Calculated properties

When Ag2SnAsP (P2/m) (1 + 1 superlattice) is calculated with r²SCAN (remark: doubtful: the k-mesh, or the interpolation on it, may be too coarse), the electronic density of states near the Fermi level (within about 0.4 eV) is 0.367 states/eV per atom.